First-principles data

- subsurface F interstitial at the Si-terminated IrSi(011) surface, axes b < a < c, 1.3 F atoms/nm², most stable site 2.15 to 4.3 Å deep: rev-vdW-DF2 (remark: a whole plane shifted sideways, so it may depend on the slab's size) lowest of the three F normal-mode frequencies in a rigid host 254 cm-1, ν_mid(F) (middle of 3 modes, fixed host) 363 cm-1, highest of three vibrational eigenfrequencies with only the F atom free to move 475 cm-1
- subsurface F interstitial at the Al-terminated NiAl(100) surface, 1.5 F atoms/nm², most stable site 2.15 to 4.3 Å deep: rev-vdW-DF2 lowest of the three F normal-mode frequencies in a rigid host 268 cm-1, ν_mid(F) (middle of 3 modes, fixed host) 291 cm-1, highest of three vibrational eigenfrequencies with only the F atom free to move 413 cm-1
- adsorbed F atom on the W(110) surface, the most weakly bound atom of an adsorbed layer of 10.5 F atoms/nm² (6 per cell), with the others left on the surface, most stable site: rev-vdW-DF2 lowest of the three F normal-mode frequencies in a rigid host 167 cm-1, ν_mid(F) (middle of 3 modes, fixed host) 281 cm-1, highest of three vibrational eigenfrequencies with only the F atom free to move 448 cm-1